DFT results

[r2SCAN+rVV10] Ir(111) clean surface, reaction H2O → OH* + H* (dissociative adsorption), 1.02 nm² surface cell: net charge of the reacting Ir atom from Bader analysis of the transition state = 0.24 e, net charge of the reacting O atom from Bader analysis of the transition state = -1.00 e, net charge of the reacting H atom from Bader analysis of the transition state = 0.22 e
[rev-vdW-DF2//r2SCAN+rVV10] α-quartz SiO2(0001) with 9.7 geminal silanols per nm², etch step (*O)2Si(OH)2 + HF(g) + H2O(g) → (*O)SiF(OH)2 + *OH + H2O(g) (HF breaking the Si-O back bond, with H2O as the proton's relay), 1.44 nm² cell (remark: not checked against measurements; a better way to the gas may need less): energy of the desorbed gaseous product relative to its adsorbed state = 0.59 eV
[HSE06 ΔSCF on r2SCAN+rVV10 geometries] amorphous Al2O3 with 7.2 F per nm², O atom (bonded to H and C; donating an H bond to F) of intact adsorbed acetylacetone (enol), coverage 0.90 per nm² (remark: its lab check passed, but had no case like this; one small patch, and a learned potential made the glass; the surface is metastable, as it has a lower form): O 1s BE (vs. E_vac of the adsorbate-free surface, one-point calibration to experiment) = 539.82 eV, ΔBE(O 1s) vs. the substrate peak = 2.11 eV
[PBEsol ΔSCF on r2SCAN+rVV10 geometries] bare Si(100) p(2×2) surface with tilted dimers, O atom (bonded to C; O-C 1.15 Å; one of 2 alike) of intact adsorbed Co(CO)3(NO), areal coverage of 0.85 per square nanometer (remark: its lab check passed, but had no case like this; less sure, as electrons probably drifted into a level that the hole pulls down): O 1s BE (vs. E_vac of the adsorbate-free surface, one-point calibration to experiment) = 537.78 eV
[RPBE//r2SCAN+rVV10] clean Si(001) 2×1, reaction SnCl2(g) → SnCl2* (addition to dangling bonds; the Sn atom bridges the two sites) at neighbouring atoms of two dimers in one row (bare Ge and bare Ge), 2.36 nm² surface cell (remark: r2SCAN+rVV10 missed its lab check on barriers; a lower path may exist; other bonds change too; the saddle covers only part of the step; the saddle may be that of another motion): surface reaction barrier from the adsorbed reactant, E_act = 0.10 eV, ΔE_TS with reactants at infinite separation as reference = -1.21 eV
[RPBE//rev-vdW-DF2] the reaction HI* → H* + I* on Si-terminated PtSi(011) (axes b < a < c) (remark: the saddle is mainly another motion than the bond's breaking): E_TS relative to the gas-phase reactant = 0.19 eV
[PBEsol ΔSCF on r2SCAN+rVV10 geometries] (0001) face of ruthenium with 25% of its hcp hollows filled by oxygen in a 2×2 superstructure, N atom (bonded to H and 2 Si) of intact adsorbed SiMe3(NHSiMe3), areal coverage of 0.99 per square nanometer (remark: not checked against measurements): core-level N 1s binding-energy shift (relative to N bonded to H and 2 Si in gaseous SiMe3(NHSiMe3), after adding the adsorbate-free surface's work function) = -0.35 eV
[DFT-r2SCAN] 1.56 at.% Te-substituted Ge (Fd-3m, impurity density 6.8×10²⁰ cm⁻³), periodic doping, neutral charge state, lattice vectors held at pristine r2SCAN values, -43m symmetry at the dopant (remark: not checked against measurements): interatomic distance from Te averaged over its first nearest neighbors (1NN) = 2.726 angstrom, shift of Te away from its nominal lattice site = 0.00 angstrom, average nearest-neighbor distance of the replaced atom in the undoped crystal = 2.458 angstrom
[ωB97M-V//ωB97X-D3(BJ)] the gas-phase silylation Hf(CH3O)4 + Si2H6 → Hf(CH3O)3(SiH3) + SiH3OCH3 (remark: not checked against measurements): 298 K activation enthalpy for the singlet channel measured from the separated-reactant asymptote = 76.5 kJ mol⁻¹
[harmonic transition-state theory on rev-vdW-DF2] the reaction MoCpN(CO)* → MoN(CO)* + (Cp)* on Mo(110) (remark: this method missed its lab check on barriers; only an estimate, as no saddle converged): log10 of the rate constant of the forward reaction in s⁻¹ at 200 °C = -1.7, log10 of the rate constant of the forward reaction in s⁻¹ at 300 °C = 0.8, log10 of the rate constant of the forward reaction in s⁻¹ at 400 °C = 2.5, log₁₀(k_−1/s⁻¹), reverse step, per site with θ = 1 for each reacting adsorbate, T = 300 °C = 3.8
[LAK on r2SCAN geometries] amorphous InGaZnO4 of low density (4.75 g/cm³), Zn atom (bonded to 4 O at 1.89 to 2.19 Å), defect-free, quenched sample 3 (remark: such values missed their lab check; a learned potential made the glass): nuclear quadrupole coupling constant C_Q of ⁶⁷Zn = 38.9 MHz
[r2SCAN on r2SCAN+rVV10 geometries] bare NiSi(010), in the setting Pnma, whose b is the shortest axis, intact adsorbed SiMe3(NMe2), coverage 0.89 per nm² (remark: the thin slab distorts; the surface is metastable, as it has a lower form): work function (WF) of the surface with the adsorbed species = 3.25 eV
[one-shot HSE06 on r2SCAN+rVV10 orbitals and geometries] free-standing (010) slab of polar orthorhombic (Pca21) Hf₀.₅Zr₀.₅O₂ with 4 cation layers, P ∥ c, alternating Hf/Zr planes, 2 H₂O(ads)/27 Å² on each face (remark: not checked against measurements): energy above the monoclinic bulk (space group P21/c), with H₂O referenced to the free molecule at 0 K = 55.1 meV per cation, energy of the parent bulk crystal relative to the bulk monoclinic (P21/c) phase = 66.1 meV per cation
[scalar-relativistic LDA] isolated neutral Sc–In atom pair, most stable electronic state found within the spin-unrestricted approach (remark: unlike r2SCAN's): net number of unpaired spins at a separation of 0.35 Å = 0.00, net number of unpaired spins at a separation of 0.6 Å = 2, net number of unpaired spins at a separation of 1.3 Å = 2, net number of unpaired spins at a separation of 1.4 Å = 2, net number of unpaired spins at a separation of 1.5 Å = 0.00, net number of unpaired spins at a separation of 1.6 Å = 0.00
[DFT (LDA)] polar orthorhombic (Pca21) HfO2, (111) film at 0% biaxial strain, uniform polarization reversal with oxygen crossing the cation planes, through Pbcm (remark: the same calculation in r2SCAN+rVV10 missed its lab check; real films switch at far lower fields): intrinsic coercive field from the maximum slope of the switching path, forward = 18.7 MV/cm, theoretical intrinsic coercivity from the steepest slope of the polarization-reversal path, backward = 18.7 MV/cm
[rev-vdW-DF2 on r2SCAN+rVV10 geometries] sp²-bonded amorphous phase of BN, one Ne atom (remark: not checked against measurements; the glass is a bond-switching model; in some cells counted from a lower form of the glass): median diffusion barrier over 5 cells (highest point on the lowest-barrier path through the glass, relative to the lowest-energy site) = 1.66 eV